First-principles data

Formula, System, Theory, Result
first intermediate in the aqueous cleavage of the Si-N bond of Si(OSiH3)2(NH2)-NHSiH3 (a cluster model of silicon oxynitride) by two HF, "3 further explicit waters, etchant at 1 mol/L, its parts already together, associative path; at this point: adduct", B3LYP-D4/C-PCM, Si–N distance to the leaving group 1.738 Å; Si–F distance to the incoming group 1.732 Å; new bond–leaving group bond angle 90 deg
the fifth transition state in the aqueous cleavage of the Si-N bond of SiF3-NHSiF3 (a cluster model of silicon nitride) by HF2⁻, "3 further explicit waters, etchant at 1 mol/L, associative path; at this point: H transfer", B3LYP-D4/C-PCM, Si–N distance to the leaving group 2.047 Å; imaginary frequency magnitude 49 cm⁻¹
third transition state in the aqueous cleavage of the Si-N bond of SiF3-N(SiH3)2 (a cluster model of silicon nitride) by F⁻, "6 further explicit waters, etchant at 1 mol/L, associative path; at this point: 2 H transfers", B3LYP-D4/C-PCM, Si–N distance to the leaving group 1.946 Å; imaginary frequency magnitude 967 cm⁻¹
second TS of hydrolytic Si–N bond scission by H2O in aqueous SiF3-NHBH2 (a molecular model of SiBN), "3 further explicit waters, in pure water, associative path; at this point: 3 H transfers", B3LYP-D4/C-PCM, Si–N distance to the leaving group 1.836 Å; imaginary frequency magnitude 961 cm⁻¹
the first intermediate in the aqueous cleavage of the Si-N bond of Si(NH2)3-NH2 (a cluster model of silicon nitride) by water, "4 further explicit waters, in pure water, associative path; at this point: adduct", B3LYP-D4/C-PCM, Si–N distance to the leaving group 1.755 Å; Si–O distance to the incoming group 1.748 Å; new bond–leaving group bond angle 91 deg
gas-phase protolysis SiH(N(CH3)2)3 + N2H4 → Si(N(CH3)2)3(NHNH2) + H2, -, ωB97X-D3(BJ), newly formed Si–N bond distance in product 1 1.73 Å; Mayer bond order of the first product's new silicon–nitrogen bond 1.23; net atomic charge of Si in the first product by Hirshfeld partitioning 0.46 e; bond length d_H-H (new bond in product 2) 0.76 Å; order of the new H–H bond in the second reaction product from Mayer analysis 1.00
second transition state for cleavage of the Si-N bond in the silicon nitride cluster model Si(OH)3-NHSi(OH)3 by aqueous H2PO4⁻, "3 further explicit waters, etchant at 1 mol/L, associative path; at this point: Si-N breaks", B3LYP-D4/C-PCM, Si–N distance to the leaving group 2.563 Å; imaginary frequency magnitude 108 cm⁻¹
fourth intermediate in the aqueous cleavage of the Si-N bond of Si(NHSiH3)2(NH2)-NHSiH3 (a cluster model of silicon nitride) by HF, "3 further explicit waters, etchant at 1 mol/L, associative path; at this point: adduct", B3LYP-D4/C-PCM, Si–N distance to the leaving group 2.042 Å; Si–F distance to the incoming group 1.735 Å; new bond–leaving group bond angle 180 deg